Calculated properties

Compound, Symmetry, Method, Result
AuCoPd, "P4/nmm, #129", r2SCAN, 3d-projected electron count per Co site in the occupied bands 7.6; occupied Co 3d band centre relative to E_F -3.21 eV; 4d-projected electron count per Pd site in the occupied bands 9.4; occupied Pd 4d band centre relative to E_F -2.83 eV; 5d-projected electron count per Au site in the occupied bands 9.8; occupied Au 5d band centre relative to E_F -4.15 eV
CeRbS4Si, "P2_1, #4", r2SCAN+rVV10, 3p-projected electron count per S site in the occupied bands 4.7; occupied S 3p band centre relative to the VBM -3.26 eV
LaNi2BiAs, P4/nmm, r2SCAN, 4p-projected electron count per As site in the occupied bands 3.6; occupied As 4p band centre relative to E_F -3.94 eV
FeMgSc4, "F-43m, #216", r2SCAN, 3d-projected electron count per Sc site in the occupied bands 1.9; occupied Sc 3d band centre relative to E_F -1.15 eV; 3d-projected electron count per Fe site in the occupied bands 6.9; occupied Fe 3d band centre relative to E_F -2.08 eV
C15H19NO2S, "P-1, #2", r2SCAN+rVV10, 2p-projected electron count per C site in the occupied bands 2.9; occupied C 2p band centre relative to the VBM -5.09 eV; 1s-projected electron count per H site in the occupied bands 0.7; occupied H 1s band centre relative to the VBM -5.85 eV; 2p-projected electron count per O site in the occupied bands 4.8; occupied O 2p band centre relative to the VBM -4.05 eV
NiO6ScTe, "P4_2nm, #102", r2SCAN+U, 5p-projected electron count per Te site in the occupied bands 1.2; occupied Te 5p band centre relative to the VBM -5.73 eV; 2p-projected electron count per O site in the occupied bands 5.0; occupied O 2p band centre relative to the VBM -2.78 eV
CCaO5Te, "Pbca, #61", r2SCAN, 2p-projected electron count per O site in the occupied bands 4.9; occupied O 2p band centre relative to the VBM -2.83 eV
GeSbZr4, "P4/mcc, #124", r2SCAN, 4d-projected electron count per Zr site in the occupied bands 3.1; occupied Zr 4d band centre relative to E_F -1.66 eV; 4s-projected electron count per Ge site in the occupied bands 1.3; occupied Ge 4s band centre relative to E_F -9.12 eV; 4p-projected electron count per Ge site in the occupied bands 3.0; occupied Ge 4p band centre relative to E_F -3.09 eV
Sc4Sb3P, Cmmm, r2SCAN, 3d-projected electron count per Sc site in the occupied bands 1.8; occupied Sc 3d band centre relative to E_F -2.30 eV; 5s-projected electron count per Sb site in the occupied bands 1.6; occupied Sb 5s band centre relative to E_F -9.33 eV; 5p-projected electron count per Sb site in the occupied bands 4.0; occupied Sb 5p band centre relative to E_F -2.48 eV
Fe4InZr, "F-43m, #216", r2SCAN, 5p-projected electron count per In site in the occupied bands 2.7; occupied In 5p band centre relative to E_F -3.25 eV
In4SrZn, "Cmcm, #63", r2SCAN, 3d-projected electron count per Zn site in the occupied bands 10; occupied Zn 3d band centre relative to E_F -7.92 eV; 5s-projected electron count per In site in the occupied bands 1.3; occupied In 5s band centre relative to E_F -5.23 eV; 5p-projected electron count per In site in the occupied bands 2.2; occupied In 5p band centre relative to E_F -3.06 eV
Be2K2O5Rb4, "C2/m, #12", r2SCAN, 4p-projected electron count per Rb site in the occupied bands 5.9; occupied Rb 4p band centre relative to the VBM -10.73 eV; 3p-projected electron count per K site in the occupied bands 6.0; occupied K 3p band centre relative to the VBM -13.31 eV; 2p-projected electron count per O site in the occupied bands 5.3; occupied O 2p band centre relative to the VBM -1.22 eV
La4Rh3Si, Pmm2, r2SCAN, 3p-projected electron count per Si site in the occupied bands 2.9; occupied Si 3p band centre relative to E_F -2.23 eV
Br6Ga2Pa, "R-3, #148", r2SCAN+rVV10, 4p-projected electron count per Br site in the occupied bands 5.2; occupied Br 4p band centre relative to the VBM -3.52 eV
SSb4Sc5, "I4/mmm, #139", r2SCAN, 3d-projected electron count per Sc site in the occupied bands 1.8; occupied Sc 3d band centre relative to E_F -2.62 eV; 5s-projected electron count per Sb site in the occupied bands 1.6; occupied Sb 5s band centre relative to E_F -9.67 eV; 5p-projected electron count per Sb site in the occupied bands 4.0; occupied Sb 5p band centre relative to E_F -2.79 eV
Ba4YNb3O12, Im-3m, r2SCAN, 5p-projected electron count per Ba site in the occupied bands 5.9; occupied Ba 5p band centre relative to E_F -13.99 eV; 4d-projected electron count per Y site in the occupied bands 1.3; occupied Y 4d band centre relative to E_F -5.64 eV; 4d-projected electron count per Nb site in the occupied bands 2.8; occupied Nb 4d band centre relative to E_F -5.67 eV
Rb2KAu3As2, R-3m, r2SCAN+rVV10, 4p-projected electron count per Rb site in the occupied bands 6.0; occupied Rb 4p band centre relative to the VBM -11.56 eV; 3p-projected electron count per K site in the occupied bands 6.0; occupied K 3p band centre relative to the VBM -15.03 eV; 5d-projected electron count per Au site in the occupied bands 9.7; occupied Au 5d band centre relative to the VBM -3.56 eV
SmPd2Si2, I4/mmm, r2SCAN, 5d-projected electron count per Sm site in the occupied bands 2.2; occupied Sm 5d band centre relative to E_F -2.56 eV; 4d-projected electron count per Pd site in the occupied bands 9.3; occupied Pd 4d band centre relative to E_F -3.84 eV; 3p-projected electron count per Si site in the occupied bands 2.9; occupied Si 3p band centre relative to E_F -3.51 eV
Ag2CuPd8, "C2/m, #12", r2SCAN, 4d-projected electron count per Pd site in the occupied bands 9.3; occupied Pd 4d band centre relative to E_F -2.34 eV; 3d-projected electron count per Cu site in the occupied bands 9.8; occupied Cu 3d band centre relative to E_F -1.86 eV; 4d-projected electron count per Ag site in the occupied bands 9.8; occupied Ag 4d band centre relative to E_F -4.25 eV
Cu5Pd5Pt2, "C2/m, #12", r2SCAN, 4d-projected electron count per Pd site in the occupied bands 9.4; occupied Pd 4d band centre relative to E_F -2.68 eV; 5d-projected electron count per Pt site in the occupied bands 9.1; occupied Pt 5d band centre relative to E_F -3.01 eV; 3d-projected electron count per Cu site in the occupied bands 9.8; occupied Cu 3d band centre relative to E_F -2.22 eV
Sr2Pd6SnB, R-3m, r2SCAN, 4d-projected electron count per Pd site in the occupied bands 9.4; occupied Pd 4d band centre relative to E_F -3.00 eV; 5s-projected electron count per Sn site in the occupied bands 1.4; occupied Sn 5s band centre relative to E_F -8.01 eV; 5p-projected electron count per Sn site in the occupied bands 3.1; occupied Sn 5p band centre relative to E_F -2.89 eV
Ba2O6PtZr, "Fm-3m, #225", r2SCAN, 5p-projected electron count per Ba site in the occupied bands 5.9; occupied Ba 5p band centre relative to the VBM -11.14 eV; 5d-projected electron count per Pt site in the occupied bands 7.6; occupied Pt 5d band centre relative to the VBM -3.84 eV; 4d-projected electron count per Zr site in the occupied bands 2.0; occupied Zr 4d band centre relative to the VBM -3.82 eV
Mo4NiV5, "P4/mmm, #123", r2SCAN, 3d-projected electron count per V site in the occupied bands 3.9; occupied V 3d band centre relative to E_F -1.78 eV; 4d-projected electron count per Mo site in the occupied bands 5.4; occupied Mo 4d band centre relative to E_F -2.26 eV; 3d-projected electron count per Ni site in the occupied bands 8.7; occupied Ni 3d band centre relative to E_F -2.42 eV
AlMnPd4, "Cmmm, #65", r2SCAN, 3d-projected electron count per Mn site in the occupied bands 5.4; occupied Mn 3d band centre relative to E_F -3.19 eV; 4d-projected electron count per Pd site in the occupied bands 9.4; occupied Pd 4d band centre relative to E_F -3.08 eV; 3p-projected electron count per Al site in the occupied bands 2.2; occupied Al 3p band centre relative to E_F -4.08 eV